Calculated properties

formula & symmetry & case & theory & result & measured \\
\hline
LiCa$_{2}$Mg & P4/mmm & - & r²SCAN & magnetic moment per atom 0.00 μB/atom & - \\
W$_{2}$CoNiSi$_{2}$ & Cmcm & - & r²SCAN & mass density 12.44 g/cm³; cohesive energy E$_{c}$ 6.16 eV atom⁻¹; density of states at the Fermi level 0.46 per eV per atom & - \\
NbCoPt$_{2}$ & I4/mmm & - & r²SCAN & V/N 14.8 Å3/atom & - \\
Y$_{2}$Fe$_{3}$Ga$_{3}$Se$_{12}$ & P6$_{3}$ & - & r²SCAN & V/N 26.2 Å3/atom & - \\
(111)-oriented CrB-type HfNi surface & - & no spin & r²SCAN & surface energy per unit area 1.97 J/m² & - \\
CsKAs$_{2}$O$_{6}$ & P2$_{1}$ & - & r²SCAN & magnetic moment per atom 0.00 μB/atom & - \\
double perovskite Cs$_{2}$CuInBr$_{6}$ & - & - & HSEsol & formation energy -1.28 eV atom⁻¹ & - \\
Al2Si5O13 & C2 & - & HSE06 & calculated electronic band gap 6.15 eV & - \\
CsBaF$_{3}$ & Cmcm & - & r²SCAN & V/N 24.2 Å3/atom & - \\
MgMnHF3 & Cc & - & r2SCAN+U & magnetic moment per atom 0.00 μB/atom & - \\
KLaCu$_{2}$As$_{2}$ & P$\bar{3}$m1 & - & r²SCAN & magnetic moment per atom 0.00 μB/atom & - \\
KIn(SO$_{4}$)$_{2}$ & R$\bar{3}$ & - & r²SCAN & B$_{0}$ 25 GPa & - \\
Na2MgC4 & I-4m2 & - & r²SCAN & calculated minimum direct energy gap 2.98 eV & - \\
ilmenite-type LiTaO$_{3}$ & - & - & PBE & calculated minimum direct energy gap 4.51 eV & LiTaO3 (R3c): smallest direct gap 4.9 eV (298 K) \\
SnGeSeS & P6$_{3}$mc & - & r2SCAN+rVV10 & magnetic moment per atom 0.00 μB/atom & - \\
Li2Tl & P6/mmm & - & the RPA on formation and cohesion (on PBEsol's orbitals) & compound formation energy from RPA total energies -0.20 eV atom⁻¹; RPA atomization energy per atom 1.89 eV atom⁻¹ & - \\
Ca2CoNiGe4 & P21/m & - & r²SCAN & formation energy -0.49 eV atom⁻¹ & - \\
Rb$_{4}$Mn$_{3}$F$_{11}$ & P4mm & - & r2SCAN+U & mass density 3.91 g/cm³; ΔE vs. competing phases 42 meV/atom & - \\
MoAlSi & P3$_{2}$12 & no spin & r²SCAN & mass density 5.90 g/cm³; cohesive energy E$_{c}$ 5.03 eV atom⁻¹; density of states at the Fermi level 0.54 per eV per atom & - \\
Li$_{2}$FePdO$_{4}$ & P2/m & - & r²SCAN & ΔE vs. competing phases 121 meV/atom & - \\
Na2CaBr4 & Cmmm & - & PBE & mass density 3.01 g/cm³; ΔE vs. competing phases -3 meV/atom; cohesive energy E$_{c}$ 3.16 eV atom⁻¹ & - \\
Cu2TcCl6 & R-3 & - & r2SCAN+rVV10 & formation energy -0.89 eV atom⁻¹ & - \\
RbAlH$_{2}$ & Cmcm & - & HSE06 & V/N 21.6 Å3/atom & - \\
HgPdV$_{2}$S$_{4}$ & C2/m & - & PBEsol & mass density 6.74 g/cm³; density of states at the Fermi level 0.54 per eV per atom & - \\
B$_{2}$O$_{3}$ & Fdd2 & - & r²SCAN & calculated electronic band gap 6.81 eV & B2O3 (amorphous): optical gap 7.2 eV (UV absorption edge) \\
LiH$_{6}$AsO$_{6}$ & P1 & - & r2SCAN+rVV10 & mass density 3.09 g/cm³; ΔE vs. competing phases -3 meV/atom; cohesive energy E$_{c}$ 3.88 eV atom⁻¹ & - \\
RbAlTi$_{2}$O$_{6}$ & Immm & - & HSE06 & calculated electronic band gap 4.81 eV & - \\
GdNb$_{3}$WC$_{5}$ & R3m & - & r²SCAN & shear modulus of elasticity 188 GPa; Young's modulus 460 GPa & - \\
KNiSn & P4/nmm & - & r²SCAN & magnetic moment per atom 0.00 μB/atom & - \\
(111)-oriented L12 PtCu$_{3}$ surface & - & - & r²SCAN & E$_{vac}$ − E$_{F}$ 4.98 eV & - \\
ilmenite-type MgGeO3 & R-3 & - & r2SCANh & formation energy -2.36 eV atom⁻¹ & MgGeO3 (phase not stated): formation enthalpy -1208.3 kJ/mol (298 K) \\
H$_{3}$POF$_{6}$ & R3 & - & PBE & mass density 1.90 g/cm³; ΔE vs. competing phases -14 meV/atom; cohesive energy E$_{c}$ 3.87 eV atom⁻¹ & - \\